Computed values

Compound, Case, Theory, Remark, Result
bare amorphous Al2O3, "surface Al atom (bonded to 4 O, and to O of the adsorbate; 1.1 Å below the adsorbate-free surface's top heavy atom) beside intact adsorbed MeOH, coverage 0.90 per nm²", PBEsol ΔSCF on r2SCAN+rVV10 geometries, "one small patch, and a learned potential made the glass; at best metastable, as a reacted form is lower", core-level Al 2p3/2 binding-energy shift (relative to the substrate's own line) 0.41 eV
F/AlN(0001) at θ = 0.75 F per surface Al, "surface Al atom (bonded to 3 N; 2.1 Å below the adsorbate-free surface's top heavy atom) beside reacted InMe3 (split into C2H6In (on Al and F) and CH3 (on Al)), coverage 1.00 per nm²", r2SCAN ΔSCF on r2SCAN+rVV10 geometries, "its lab check passed, but had no case like this; the slab has an unscreened polarization field; the slab's own field lowers the top's lines by roughly 0.55 eV against the substrate's; other products may be lower", core-level Al 2p3/2 binding-energy shift (relative to the substrate's own line) 0.62 eV; initial-state part of the Al 2p3/2 shift (relative to the substrate's own line) 0.44 eV
"hydroxylated monoclinic HfO2(001), with 7.6 bridging OH per nm²", "Al atom (in CH3AlCl; bonded to C and Cl, and to 3 O of the surface) of the adsorbed product of the step O-H* + AlMe2Cl → O-AlMeCl* + CH4, coverage 0.95 per nm²", PBEsol ΔSCF on r2SCAN+rVV10 geometries, not checked against measurements; the product may have lower forms, core-level Al 2p3/2 binding-energy shift (relative to Al bonded to 2 C and Cl in gaseous AlMe2Cl) -1.95 eV